DFT results

## breaking of the silicon-oxygen (Si-O) bond of Si(C6H5)(OH)2-OSiH3, a cluster model of a low-k film or a silane monolayer, by the F⁻ anion in water, with 3 extra explicit water molecules and 1 M etchant, via an associative route
ωB97M-V/SMD//B3LYP-D4 results
remark: this method missed its lab check
gas-phase electronic energy component of the Gibbs free energy of activation at 25 °C: -99.5 kJ mol⁻¹
continuum solvation contribution to ΔG‡ at 25 °C: 74.5 kJ mol⁻¹
contribution of the zero-point energy change to the free energy of activation at 25 °C: 16.2 kJ mol⁻¹
thermal enthalpy contribution to ΔG‡ at 25 °C: -6.4 kJ mol⁻¹
−TΔ‡S (25 °C): 72.9 kJ mol⁻¹

## the aqueous cleavage of the Si-Si bond of SiF3-SiF3 (a cluster model of silicon) by OH⁻, 3 further explicit waters, etchant at 1 mol/L, associative path
ωB97M-V/SMD//B3LYP-D4 results
remark: this method missed its lab check
gas-phase electronic energy component of the Gibbs free energy of activation at 25 °C: -1.4 kJ mol⁻¹
continuum solvation contribution to ΔG‡ at 25 °C: -26.1 kJ mol⁻¹
contribution of the zero-point energy change to the free energy of activation at 25 °C: 7.6 kJ mol⁻¹
thermal enthalpy contribution to ΔG‡ at 25 °C: -0.4 kJ mol⁻¹
−TΔ‡S (25 °C): 55.8 kJ mol⁻¹

## aqueous oxidation of the Si-B bond of SiH2(OH)-BH3⁻ (a cluster model of boron-doped silicon) by H2O2 with HF, extra explicit H2O: 3, etchant: 1 M and preassociated, oxidation: single-step
ωB97M-V/SMD//B3LYP-D4 results
remark: this method missed its lab check; another of the molecules may react from a side branch more easily; B3LYP-D4 and ωB97M-V disagree, so the saddle may be misplaced; probably too high, as this functional overestimates saddles with a long O-O bond
gas-phase electronic energy component of the Gibbs free energy of activation at 25 °C: -26.4 kJ mol⁻¹
continuum solvation contribution to ΔG‡ at 25 °C: 106.3 kJ mol⁻¹
contribution of the zero-point energy change to the free energy of activation at 25 °C: 3.9 kJ mol⁻¹
thermal enthalpy contribution to ΔG‡ at 25 °C: -0.7 kJ mol⁻¹
−TΔ‡S (25 °C): 50.7 kJ mol⁻¹

## oxidation in aqueous solution of the Si-Si bond in SiF-Si at a corner atom of a ten-silicon-atom cage capped with H, mimicking a (111) face, by H2O2 together with HF, microsolvated by 3 additional waters, 1 M etchant with its components preassociated, oxidation via a stepwise route
ωB97M-V/SMD//B3LYP-D4 results
remark: this method missed its lab check
gas-phase electronic energy component of the Gibbs free energy of activation at 25 °C: 23.3 kJ mol⁻¹
continuum solvation contribution to ΔG‡ at 25 °C: 3.6 kJ mol⁻¹
contribution of the zero-point energy change to the free energy of activation at 25 °C: -0.1 kJ mol⁻¹
thermal enthalpy contribution to ΔG‡ at 25 °C: -1.2 kJ mol⁻¹
−TΔ‡S (25 °C): 59.1 kJ mol⁻¹

## the aqueous cleavage of the Ta-O bond of TaO(OH)2-OTaO(OH)2 (a cluster model of Ta2O5) by HO2⁻ (keeping its O-O bond), 3 further explicit waters, etchant at 1 mol/L, a path on which the metal first binds the new group
ωB97M-V/SMD//B3LYP-D4 results
remark: this method missed its lab check; the metal has fewer neighbors than in many solids, so may react far more easily than its film; the metal may hold too few waters; ωB97M-V's barriers on metals are below measured ones; forms with a further bridge, which can be much lower, were left out
gas-phase electronic energy component of the Gibbs free energy of activation at 25 °C: 71.4 kJ mol⁻¹
continuum solvation contribution to ΔG‡ at 25 °C: 5.8 kJ mol⁻¹
thermal enthalpy contribution to ΔG‡ at 25 °C: -3.6 kJ mol⁻¹
−TΔ‡S (25 °C): 5.9 kJ mol⁻¹

## the aqueous cleavage of the Si-Si bond of SiF3-Si(SiH3)(GeH3)2 (a cluster model of SiGe) by F⁻, 3 further explicit waters, etchant at 1 mol/L, associative path
ωB97M-V/SMD//B3LYP-D4 results
remark: this method missed its lab check
gas-phase electronic energy component of the Gibbs free energy of activation at 25 °C: 44.0 kJ mol⁻¹
continuum solvation contribution to ΔG‡ at 25 °C: 0.1 kJ mol⁻¹
contribution of the zero-point energy change to the free energy of activation at 25 °C: -3.7 kJ mol⁻¹
thermal enthalpy contribution to ΔG‡ at 25 °C: -6.1 kJ mol⁻¹
−TΔ‡S (25 °C): 13.5 kJ mol⁻¹

## the aqueous oxidation of the Si-Si bond of SiF3-SiH(SiH3)2 (a cluster model of silicon) by HO2⁻, 3 further explicit waters, etchant at 1 mol/L, multistep oxidation
ωB97M-V/SMD//B3LYP-D4 results
remark: this method missed its lab check; another path, with a much lower barrier, may be taken instead
gas-phase electronic energy component of the Gibbs free energy of activation at 25 °C: 31.7 kJ mol⁻¹
continuum solvation contribution to ΔG‡ at 25 °C: 16.7 kJ mol⁻¹
contribution of the zero-point energy change to the free energy of activation at 25 °C: -5.2 kJ mol⁻¹
thermal enthalpy contribution to ΔG‡ at 25 °C: -0.6 kJ mol⁻¹
−TΔ‡S (25 °C): 1.2 kJ mol⁻¹

## oxidation of the Ge-Ge bond in the GeH(GeH3)(OH)-GeH3 cluster (a model for germanium) by H2O2 in the presence of HF in aqueous medium, microsolvated by 3 additional waters, 1 M etchant with its components preassociated, oxidation via a stepwise route
ωB97M-V/SMD//B3LYP-D4 results
remark: this method missed its lab check; ωB97M-V's barriers for Ge and SiGe are far above those from measured etch rates
gas-phase electronic energy component of the Gibbs free energy of activation at 25 °C: 116.9 kJ mol⁻¹
continuum solvation contribution to ΔG‡ at 25 °C: -26.4 kJ mol⁻¹
contribution of the zero-point energy change to the free energy of activation at 25 °C: -4.9 kJ mol⁻¹
thermal enthalpy contribution to ΔG‡ at 25 °C: 3.6 kJ mol⁻¹
−TΔ‡S (25 °C): 45.5 kJ mol⁻¹

## the aqueous oxidation of the Si-Si bond of Si(OH)2-Si on an edge of a ten-atom cage cut from silicon and capped with H, as on a (100) face (a cluster model of silicon) by H2SO5, 3 further explicit waters, etchant at 1 mol/L, its parts already together, multistep oxidation
ωB97M-V/SMD//B3LYP-D4 results
remark: this method missed its lab check
gas-phase electronic energy component of the Gibbs free energy of activation at 25 °C: -13.4 kJ mol⁻¹
continuum solvation contribution to ΔG‡ at 25 °C: 23.6 kJ mol⁻¹
contribution of the zero-point energy change to the free energy of activation at 25 °C: 7.3 kJ mol⁻¹
thermal enthalpy contribution to ΔG‡ at 25 °C: -2.8 kJ mol⁻¹
−TΔ‡S (25 °C): 65.4 kJ mol⁻¹

## the aqueous cleavage of the Ti-O bond of Ti(OH)3-OSi(OH)3 (a cluster model of a silicate of Ti) by H3PO4, 3 further explicit waters, etchant at 1 mol/L, a path on which the metal first binds the new group
ωB97M-V/SMD//B3LYP-D4 results
remark: this method missed its lab check; the metal has fewer neighbors than in many solids, so may react far more easily than its film; the metal may hold too few waters; ωB97M-V's barriers on metals are below measured ones; forms with a further bridge, which can be much lower, were left out
gas-phase electronic energy component of the Gibbs free energy of activation at 25 °C: -38.2 kJ mol⁻¹
continuum solvation contribution to ΔG‡ at 25 °C: 83.7 kJ mol⁻¹
contribution of the zero-point energy change to the free energy of activation at 25 °C: -1.0 kJ mol⁻¹
thermal enthalpy contribution to ΔG‡ at 25 °C: -1.5 kJ mol⁻¹
−TΔ‡S (25 °C): 2.0 kJ mol⁻¹

## silicon nitride wet-etch step in which water, aided by H3PO4, cleaves the Si-N bond of the model cluster Si(OH)3-NHSiF3 in aqueous solution, with 3 extra explicit water molecules and 1 M etchant, via an associative route
ωB97M-V/SMD//B3LYP-D4 results
remark: this method missed its lab check; ωB97M-V's Si-N barriers are far below those from measured etch rates
gas-phase electronic energy component of the Gibbs free energy of activation at 25 °C: 100.4 kJ mol⁻¹
continuum solvation contribution to ΔG‡ at 25 °C: -93.4 kJ mol⁻¹
contribution of the zero-point energy change to the free energy of activation at 25 °C: 7.9 kJ mol⁻¹
thermal enthalpy contribution to ΔG‡ at 25 °C: -3.5 kJ mol⁻¹
−TΔ‡S (25 °C): 64.7 kJ mol⁻¹

## In–N bond cleavage in In(OH)F(H2O)-NHIn(OH)2(H2O) (a cluster model of InN) by OH⁻ in aqueous solution, 3 extra explicit H2O, [etchant] = 1 M, hydrolysis pathway
ωB97M-V/SMD//B3LYP-D4 results
remark: this method missed its lab check; the metal has fewer neighbors than in many solids, so may react far more easily than its film; the metal may hold too few waters; ωB97M-V's barriers on metals are below measured ones; forms with a further bridge, which can be much lower, were left out
gas-phase electronic energy component of the Gibbs free energy of activation at 25 °C: 38.4 kJ mol⁻¹
continuum solvation contribution to ΔG‡ at 25 °C: 28.3 kJ mol⁻¹
contribution of the zero-point energy change to the free energy of activation at 25 °C: 0.1 kJ mol⁻¹
thermal enthalpy contribution to ΔG‡ at 25 °C: -2.0 kJ mol⁻¹
−TΔ‡S (25 °C): 2.4 kJ mol⁻¹

## breaking of the Si–O bond by an aqueous H2PO4⁻ ion in a Si(NH2)3-OSiH3 cluster representing silicon oxynitride, with 3 extra explicit water molecules and 1 M etchant, via an associative route
ωB97M-V/SMD//B3LYP-D4 results
remark: this method missed its lab check; probably overstates the barrier, as another protonated group would leave first
gas-phase electronic energy component of the Gibbs free energy of activation at 25 °C: 90.8 kJ mol⁻¹
continuum solvation contribution to ΔG‡ at 25 °C: 24.5 kJ mol⁻¹
contribution of the zero-point energy change to the free energy of activation at 25 °C: -13.9 kJ mol⁻¹
thermal enthalpy contribution to ΔG‡ at 25 °C: 1.1 kJ mol⁻¹
−TΔ‡S (25 °C): -4.2 kJ mol⁻¹

## wet-etch step in which aqueous OH⁻ and N(CH3)4⁺ together break the Ge-Si bond of the SiGe model GeH(SiH3)2-SiH3, with 3 extra waters treated explicitly, 1 mol L⁻¹ preassembled etchant, direct pathway involving no adduct
ωB97M-V/SMD//B3LYP-D4 results
remark: this method missed its lab check; ωB97M-V's barriers for Ge and SiGe are far above those from measured etch rates
gas-phase electronic energy component of the Gibbs free energy of activation at 25 °C: 35.1 kJ mol⁻¹
continuum solvation contribution to ΔG‡ at 25 °C: 34.3 kJ mol⁻¹
contribution of the zero-point energy change to the free energy of activation at 25 °C: -5.1 kJ mol⁻¹
thermal enthalpy contribution to ΔG‡ at 25 °C: 0.3 kJ mol⁻¹
−TΔ‡S (25 °C): 54.7 kJ mol⁻¹

## the aqueous cleavage of the Ge-Si bond of GeH2(SiH3)-SiH3 (a cluster model of SiGe) by OH⁻, no further explicit waters, etchant at 1 mol/L, direct path with no adduct
ωB97M-V/SMD//B3LYP-D4 results
remark: this method missed its lab check; with so few waters the barrier may be far off; ωB97M-V's barriers for Ge and SiGe are far above those from measured etch rates
gas-phase electronic energy component of the Gibbs free energy of activation at 25 °C: -111.6 kJ mol⁻¹
continuum solvation contribution to ΔG‡ at 25 °C: 171.1 kJ mol⁻¹
contribution of the zero-point energy change to the free energy of activation at 25 °C: -9.0 kJ mol⁻¹
thermal enthalpy contribution to ΔG‡ at 25 °C: -1.2 kJ mol⁻¹
−TΔ‡S (25 °C): 28.5 kJ mol⁻¹

## the aqueous cleavage of the Y-O bond of YF2(H2O)-OY(OH)2(H2O) (a cluster model of Y2O3) by F⁻, 3 further explicit waters, etchant at 1 mol/L, a path on which the metal first binds the new group
ωB97M-V/SMD//B3LYP-D4 results
remark: this method missed its lab check; the metal has fewer neighbors than in many solids, so may react far more easily than its film; the metal may hold too few waters; ωB97M-V's barriers on metals are below measured ones; forms with a further bridge, which can be much lower, were left out
gas-phase electronic energy component of the Gibbs free energy of activation at 25 °C: 54.2 kJ mol⁻¹
continuum solvation contribution to ΔG‡ at 25 °C: 10.2 kJ mol⁻¹
contribution of the zero-point energy change to the free energy of activation at 25 °C: -20.5 kJ mol⁻¹
thermal enthalpy contribution to ΔG‡ at 25 °C: -2.4 kJ mol⁻¹
−TΔ‡S (25 °C): 3.9 kJ mol⁻¹

## aqueous hydrolysis of the silicon–nitrogen bond by H2O in silicon nitride modeled as the Si(NH2)3-NH2 cluster, no further explicit waters, etchant at 1 mol/L, associative path
ωB97M-V/SMD//B3LYP-D4 results
remark: this method missed its lab check; ωB97M-V's Si-N barriers are far below those from measured etch rates
gas-phase electronic energy component of the Gibbs free energy of activation at 25 °C: 104.6 kJ mol⁻¹
continuum solvation contribution to ΔG‡ at 25 °C: -40.7 kJ mol⁻¹
contribution of the zero-point energy change to the free energy of activation at 25 °C: 10.1 kJ mol⁻¹
thermal enthalpy contribution to ΔG‡ at 25 °C: -2.1 kJ mol⁻¹
−TΔ‡S (25 °C): 25.5 kJ mol⁻¹

## the aqueous cleavage of the Ge-Ge bond of Ge(OH)2F-GeH3 (a cluster model of germanium) by HF2⁻, 3 further explicit waters, etchant at 1 mol/L, associative path
ωB97M-V/SMD//B3LYP-D4 results
remark: this method missed its lab check; B3LYP-D4 and ωB97M-V disagree, so the saddle may be misplaced; ωB97M-V's barriers for Ge and SiGe are far above those from measured etch rates
gas-phase electronic energy component of the Gibbs free energy of activation at 25 °C: -0.5 kJ mol⁻¹
continuum solvation contribution to ΔG‡ at 25 °C: 69.3 kJ mol⁻¹
contribution of the zero-point energy change to the free energy of activation at 25 °C: 7.4 kJ mol⁻¹
thermal enthalpy contribution to ΔG‡ at 25 °C: -0.9 kJ mol⁻¹
−TΔ‡S (25 °C): 57.1 kJ mol⁻¹

## acid hydrolysis of the Al–N bond in the AlN cluster model AlCl2(H2O)-NHAl(OH)2(H2O) by aqueous H3O⁺, 3 extra explicit H2O, [etchant] = 1 M, hydrolysis pathway
ωB97M-V/SMD//B3LYP-D4 results
remark: this method missed its lab check; the metal has fewer neighbors than in many solids, so may react far more easily than its film; the metal may hold too few waters; ωB97M-V's barriers on metals are below measured ones; forms with a further bridge, which can be much lower, were left out
gas-phase electronic energy component of the Gibbs free energy of activation at 25 °C: 132.0 kJ mol⁻¹
continuum solvation contribution to ΔG‡ at 25 °C: -80.5 kJ mol⁻¹
contribution of the zero-point energy change to the free energy of activation at 25 °C: -9.3 kJ mol⁻¹
thermal enthalpy contribution to ΔG‡ at 25 °C: 2.0 kJ mol⁻¹
−TΔ‡S (25 °C): -3.8 kJ mol⁻¹

## the aqueous cleavage of the Ge-O bond of Ge(OH)-OGeOH (a cluster model of GeO) by H3PO4, 3 further explicit waters, etchant at 1 mol/L, associative path
ωB97M-V/SMD//B3LYP-D4 results
remark: this method missed its lab check; counts from a minimum that may not be reached; rough, as its top isn't a saddle
gas-phase electronic energy component of the Gibbs free energy of activation at 25 °C: 5.5 kJ mol⁻¹
continuum solvation contribution to ΔG‡ at 25 °C: 23.9 kJ mol⁻¹
contribution of the zero-point energy change to the free energy of activation at 25 °C: -0.8 kJ mol⁻¹
thermal enthalpy contribution to ΔG‡ at 25 °C: 0.2 kJ mol⁻¹
−TΔ‡S (25 °C): -0.7 kJ mol⁻¹

## the aqueous oxidation of the Si-Si bond of SiH2(SiH3)-SiH3 (a cluster model of silicon) by HO2⁻, 1 further explicit water, etchant at 1 mol/L, multistep oxidation
ωB97M-V/SMD//B3LYP-D4 results
remark: this method missed its lab check; with so few waters the barrier may be far off
gas-phase electronic energy component of the Gibbs free energy of activation at 25 °C: -132.0 kJ mol⁻¹
continuum solvation contribution to ΔG‡ at 25 °C: 121.7 kJ mol⁻¹
contribution of the zero-point energy change to the free energy of activation at 25 °C: 2.4 kJ mol⁻¹
thermal enthalpy contribution to ΔG‡ at 25 °C: 1.5 kJ mol⁻¹
−TΔ‡S (25 °C): 43.0 kJ mol⁻¹

## breaking of the silicon-oxygen (Si-O) bond of the SiGe model cluster SiH(GeH3)2-OH by OH⁻ in water, with 3 extra explicit water molecules and 1 M etchant, via an associative route
ωB97M-V/SMD//B3LYP-D4 results
remark: this method missed its lab check
gas-phase electronic energy component of the Gibbs free energy of activation at 25 °C: 32.1 kJ mol⁻¹
continuum solvation contribution to ΔG‡ at 25 °C: 10.7 kJ mol⁻¹
contribution of the zero-point energy change to the free energy of activation at 25 °C: 0.7 kJ mol⁻¹
thermal enthalpy contribution to ΔG‡ at 25 °C: -5.5 kJ mol⁻¹
−TΔ‡S (25 °C): 16.6 kJ mol⁻¹

## Si-Si bond scission of SiH3-SiH3 by water in aqueous solution (silicon cluster model), without additional explicit water molecules, etchant 1 mol L⁻¹, direct path (no adduct)
ωB97M-V/SMD//B3LYP-D4 results
remark: this method missed its lab check
gas-phase electronic energy component of the Gibbs free energy of activation at 25 °C: 177.9 kJ mol⁻¹
continuum solvation contribution to ΔG‡ at 25 °C: -28.7 kJ mol⁻¹
contribution of the zero-point energy change to the free energy of activation at 25 °C: 3.0 kJ mol⁻¹
thermal enthalpy contribution to ΔG‡ at 25 °C: -2.3 kJ mol⁻¹
−TΔ‡S (25 °C): 24.1 kJ mol⁻¹

## wet-etch step in which HF in water breaks the Ga-N bond of the GaN cluster model GaCl2(H2O)-NH2, plus 3 explicit H2O, etchant conc. 1 M, route beginning with attachment of the incoming group to the metal
ωB97M-V/SMD//B3LYP-D4 results
remark: this method missed its lab check; the metal has fewer neighbors than in many solids, so may react far more easily than its film; the metal may hold too few waters; ωB97M-V's barriers on metals are below measured ones
gas-phase electronic energy component of the Gibbs free energy of activation at 25 °C: 12.5 kJ mol⁻¹
continuum solvation contribution to ΔG‡ at 25 °C: 48.8 kJ mol⁻¹
contribution of the zero-point energy change to the free energy of activation at 25 °C: -13.7 kJ mol⁻¹
thermal enthalpy contribution to ΔG‡ at 25 °C: 1.9 kJ mol⁻¹
−TΔ‡S (25 °C): -7.7 kJ mol⁻¹

## aqueous cleavage of the Si-H bond of Si-H on the dimer of a nine-atom cage cut from Si(100) and capped with H (a cluster model of silicon) by acid hydrolysis with H3O⁺, 3 extra explicit H2O, [etchant] = 1 M, direct route, no adduct
ωB97M-V/SMD//B3LYP-D4 results
remark: this method missed its lab check; probably too high, as the hydronium must stay beside the bond
gas-phase electronic energy component of the Gibbs free energy of activation at 25 °C: 144.2 kJ mol⁻¹
continuum solvation contribution to ΔG‡ at 25 °C: -20.0 kJ mol⁻¹
contribution of the zero-point energy change to the free energy of activation at 25 °C: -4.6 kJ mol⁻¹
thermal enthalpy contribution to ΔG‡ at 25 °C: -1.7 kJ mol⁻¹
−TΔ‡S (25 °C): 57.4 kJ mol⁻¹

## the aqueous cleavage of the Si-N bond of Si(NHSiH3)F2-NHSiH3 (a cluster model of silicon nitride) by HF with HCl, 3 further explicit waters, etchant at 1 mol/L, its parts already together, associative path
ωB97M-V/SMD//B3LYP-D4 results
remark: this method missed its lab check; ωB97M-V's Si-N barriers are far below those from measured etch rates
gas-phase electronic energy component of the Gibbs free energy of activation at 25 °C: 105.5 kJ mol⁻¹
continuum solvation contribution to ΔG‡ at 25 °C: -29.8 kJ mol⁻¹
contribution of the zero-point energy change to the free energy of activation at 25 °C: -12.1 kJ mol⁻¹
thermal enthalpy contribution to ΔG‡ at 25 °C: 3.5 kJ mol⁻¹
−TΔ‡S (25 °C): -10.1 kJ mol⁻¹